{"compound": "amorphous SiO2 with 4.1 OH/nm²", "system": "reaction O-H* + Ru(EtCp)(dmpd) → O-Ru(EtCp)* + Hdmpd (Ru(EtCp)(dmpd) = (2,4-dimethylpentadienyl)(ethylcyclopentadienyl)ruthenium) at a full inhibitor layer of bis(dimethylamino)dimethylsilane (bound by SiMe2(NMe2)2 + H* → SiC4H12N* + C2H7N; 2.1 per nm²), 1.45 nm² surface unit cell, gas-phase pressure of 10 Pa", "method": "transition-state theory on rev-vdW-DF2//r²SCAN+rVV10", "remark": "not checked against measurements; one patch of a glass that a learned potential made; the slab has a lower form; with estimated vibrations", "kB T² d ln k/dT for the reaction from the adsorbed state at 250 °C [eV]": 1.27, "lg(k/s⁻¹) for the reaction starting from the adsorbed state, 250 °C": 1.2, "log10(k_rev/s⁻¹) at 250 °C": 12.4, "Arrhenius-form activation energy for release of the gaseous product from the surface at 250 °C [eV]": 1.23, "log10[k_des(product) (s⁻¹)] at 250 °C": 7.7, "log10 of the reactive sticking probability at 250 °C": -16.0}
{"compound": "bare Ru(0001) surface", "system": "reaction HfCl4 → HfCl3* + Cl* at a full inhibitor layer of CF3COOH (bound by CF3COOH → C2O2F3* + ½ H2; 6.3 per nm²), less one molecule per cell,, 1.57 nm² surface unit cell, gas-phase pressure of 10 Pa", "method": "transition-state theory on r²SCAN+rVV10", "remark": "not checked against measurements; from a constrained structure, not a true saddle; includes a rearrangement of the surface; the inhibitors move aside, over an unknown barrier; the top may be a constrained point on the way into the layer; with estimated vibrations", "kB T² d ln k/dT for the reaction from the adsorbed state at 250 °C [eV]": 0.61, "lg(A/s⁻¹) for the forward reaction of the adsorbed reactant, T = 250 °C": 13.0, "lg(k/s⁻¹) for the reaction starting from the adsorbed state, 250 °C": 7.1, "log10(k_rev/s⁻¹) at 250 °C": -4.1, "log10 of the reactive sticking probability at 250 °C": -7.1}
{"compound": "NH2/NH-terminated amorphous Si3N4 (4.3 NH2/nm², 4.3 NH/nm²)", "system": "reaction N-H* + HfCl4 → N-HfCl3* + HCl at a full inhibitor layer of acetylacetone (enol) (bound by Hacac + NH2* → C5H7O2* + NH3; 3.4 per nm²), 1.16 nm² surface unit cell, gas-phase pressure of 10 Pa", "method": "transition-state theory on rev-vdW-DF2//r²SCAN+rVV10", "remark": "not checked against measurements; an unconfirmed saddle; its edge-sharing tetrahedra may be unusually reactive; one patch of a glass that a learned potential made; the slab has a lower form; with estimated vibrations", "kB T² d ln k/dT for the reaction from the adsorbed state at 250 °C [eV]": 3.10, "lg(k/s⁻¹) for the reaction starting from the adsorbed state, 250 °C": -16.8, "log10 of the reactive sticking probability at 250 °C": -23.1}
{"compound": "bare W(110)", "system": "reaction HfCl4 → HfCl3* + Cl* at a full inhibitor layer of C6H6 (bound by C6H6 → C6H5* + ½ H2; 2.7 per nm²), 1.48 nm² cell, gas at 10 Pa", "method": "transition-state theory on r²SCAN+rVV10", "remark": "not checked against measurements; from a constrained structure, not a true saddle; the top may be a constrained point on the way into the layer; with estimated vibrations", "kB T² d ln k/dT for the reaction from the adsorbed state at 250 °C [eV]": 0.17, "lg(A/s⁻¹) for the forward reaction of the adsorbed reactant, T = 250 °C": 13.1, "lg(k/s⁻¹) for the reaction starting from the adsorbed state, 250 °C": 11.5, "log10(k_rev/s⁻¹) at 250 °C": 12.4, "lg(rf / s⁻¹) per site, reverse reaction excluded, T = 250 °C": 3.2}
{"compound": "amorphous HfO2 with 6.7 OH per nm²", "system": "reaction C3H9OSi* + H2O → C3H10OSi + OH* at a full inhibitor layer of methoxytrimethylsilane (bound by SiMe3(OMe) + H* → SiC3H9* + CH4O; 2.5 per nm²), 1.19 nm² cell, gas at 10 Pa", "method": "transition-state theory on optB88-vdW//r²SCAN+rVV10", "remark": "r2SCAN+rVV10 missed its lab check on layers' densities and losses; one patch of a glass that a learned potential made", "kB T² d ln k/dT for the reaction from the adsorbed state at 250 °C [eV]": 0.96, "lg(k/s⁻¹) for the reaction starting from the adsorbed state, 250 °C": 3.1, "log10(k_rev/s⁻¹) at 250 °C": 9.4, "Arrhenius-form activation energy for release of the gaseous product from the surface at 250 °C [eV]": 0.64, "log10[k_des(product) (s⁻¹)] at 250 °C": 11.0, "log10 of the reactive sticking probability at 250 °C": -5.3}
{"compound": "TiN(111):F (one F in each N site of the next layer to grow)", "system": "reaction Mo(CO)6 → Mo(CO)5* + CO, 0.93 nm² surface unit cell, gas-phase pressure of 10 Pa", "method": "transition-state theory on rev-vdW-DF2//r²SCAN+rVV10", "remark": "this method missed its lab check on sticking probabilities; the saddle may be that of another motion", "kB T² d ln k/dT for the reaction from the adsorbed state at 250 °C [eV]": 1.60, "lg(k/s⁻¹) for the reaction starting from the adsorbed state, 250 °C": -1.4, "log10(k_rev/s⁻¹) at 250 °C": 8.6, "log10 of the reactive sticking probability at 250 °C": -16.2}
{"compound": "amorphous Al2O3 with 7.2 OH/nm²", "system": "reaction O-H* + SiMe2(tBu)(NMe2) → O-SiMe2(tBu)* + HNMe2 (SiMe2(tBu)(NMe2) = (tert-butyl)(dimethylamino)dimethylsilane), 1.11 nm² surface unit cell, gas-phase pressure of 10 Pa", "method": "transition-state theory on ωB97M-V//r²SCAN+rVV10", "remark": "r2SCAN+rVV10 missed its lab check on sticking probabilities; one patch of a glass that a learned potential made; the saddle may be that of another motion; the slab has a lower form", "kB T² d ln k/dT for the reaction from the adsorbed state at 250 °C [eV]": 1.26, "lg(k/s⁻¹) for the reaction starting from the adsorbed state, 250 °C": -1.1, "log10(k_rev/s⁻¹) at 250 °C": -5.4, "log10 of the reactive sticking probability at 250 °C": -10.6}
{"compound": "bare Cu(111)", "system": "reaction Ru(EtCp)(NC4H4) → C11H12NRu* + H* (by C-H scission; Ru(EtCp)(NC4H4) = (ethylcyclopentadienyl)(pyrrolyl)ruthenium), 0.88 nm² cell, gas at 10 Pa", "method": "transition-state theory on rev-vdW-DF2//r²SCAN+rVV10", "remark": "this method missed its lab check on sticking probabilities; a lower, reacted state exists; crowded by its periodic images; with estimated vibrations", "kB T² d ln k/dT for the reaction from the adsorbed state at 250 °C [eV]": 1.62, "lg(k/s⁻¹) for the reaction starting from the adsorbed state, 250 °C": -1.9, "log10(k_rev/s⁻¹) at 250 °C": 0.9, "log10 of the reactive sticking probability at 250 °C": -8.3}